r2SCAN+rVV10 run on MgAgAu14 [P4/mmm] finished: shear modulus = 25 GPa, Young's modulus = 71 GPa